bare Co(0001) surface, surface Co atom (bonded to 9 Co, and to N of the adsorbate; 0.2 Å above the adsorbate-free surface's top heavy atom; one of 2 alike) beside intact adsorbed N2O, surface concentration Γ = 1.19 nm⁻² / RPBE ΔSCF on r2SCAN+rVV10 geometries (remark: at best metastable, as a reacted form is lower; about the mean of a spin-split line) / Co 2p3/2 chemical shift referenced to the substrate's own Co 2p3/2 line -0.11 eV